First-principles data

formula & space group & method & result \\
\hline
ordered Zn$_{0.25}$Cd$_{0.75}$S & P$\bar{4}$3m, #215 & r2SCAN meta-GGA & mean clamped-ion dielectric constant 5.511; long-wavelength index of refraction (isotropic average) 2.348; extraordinary minus ordinary refractive index 0.000 \\
TlSrBr$_{3}$ & R3c, #161 & DFT (PBEsol) & mean clamped-ion dielectric constant 3.526; long-wavelength index of refraction (isotropic average) 1.878; extraordinary minus ordinary refractive index -0.033 \\
ordered Ga$_{0.5}$Al$_{0.5}$P$_{0.75}$As$_{0.25}$ & Fmm2, #42 & r2SCAN+D4 & mean clamped-ion dielectric constant 8.675; long-wavelength index of refraction (isotropic average) 2.945 \\
MgSbS$_{2}$I & C2/m, #12 & AK13 & mean clamped-ion dielectric constant 5.885; long-wavelength index of refraction (isotropic average) 2.426 \\